Calculated properties

harmonic transition-state theory on r2SCAN+rVV10//rev-vdW-DF2 predicts that *AlHF2 → *AlHF + *F over Ru(0001) (remark: the same calculation in rev-vdW-DF2 missed its lab check on barriers) has a log10 kf(200 °C) in s⁻¹ of 2.5, a log10 kf(300 °C) in s⁻¹ of 4.4, a log10 kf(400 °C) in s⁻¹ of 5.7, a log10 of the reverse rate constant in s⁻¹ at 300 °C, per site at unit coverages of 11.3 and a reactive sticking coefficient at 300 °C (log10) of 0.0.
harmonic transition-state theory on optB88-vdW//rev-vdW-DF2 gives the loss of one H atom from adsorbed CH3CH2I to the Mo(110) surface, leaving CH2CH2I* and H*, at a CH2CHCH2 precoverage of 2.7 per nm² (A = 1.12 nm²) (remark: the same calculation in rev-vdW-DF2 missed its lab check on clean surfaces' barriers; the barrier may be too high, as the path starts above the reactants' lowest state; the saddle is mainly another motion than the bond's breaking; further bonds break past the saddle) a log10 kf(200 °C) in s⁻¹ of 9.5, a log10 kf(300 °C) in s⁻¹ of 10.0, a log10 kf(400 °C) in s⁻¹ of 10.4 and a log10 of the reverse rate constant in s⁻¹ at 300 °C, per site at unit coverages of 10.8.
harmonic transition-state theory on rev-vdW-DF2 gives the reaction RhCp(CO)2* + H* → Rh(CO)2* + CpH* on Rh(211) (remark: this method missed its lab check on barriers; a bond is so stretched that an adsorbate may be little more than its pieces; the saddle is only one stage's, and another may be higher; DFT didn't follow the whole path) a log10(kf/s⁻¹) at 200 °C, per site at unit coverages of 3.6, a log10(kf/s⁻¹) at 300 °C, per site at unit coverages of 5.2 and a log10(kf/s⁻¹) at 400 °C, per site at unit coverages of 6.3.